{"compound": "OH-terminated α-cristobalite SiO2(101) with 4.9 OH nm⁻² as single silanols", "system": "reaction Sn-O-H* + SiMe3(NMe2) → Sn-O-SiMe3* + HNMe2 (next cycle's ligand exchange; following O-H* + SnCl4 → O-SnCl3* + HCl and then O-SnCl3* + H2O → O-SnCl2(OH)* + HCl and then O-SnCl2(OH)* + H2O → O-SnCl(OH)2* + HCl and then O-SnCl(OH)2* + H2O → O-Sn(OH)3* + HCl; the grafted Sn is bonded to one O and one OH of the surface), 1.63 nm² surface cell", "method": "r2SCAN+rVV10", "remark": "the reference surface relaxed to a lower form; the saddle covers only a later part of the step; the starting fragment isn't quite the equation's; charges from the smooth valence density", "Bader charge on the reacting O atom in the transition state [e]": -1.39, "Bader charge on the reacting H atom in the transition state [e]": 0.51, "Bader charge on the reacting Si atom in the transition state [e]": 2.84, "Bader charge on the reacting N atom in the transition state [e]": -1.30}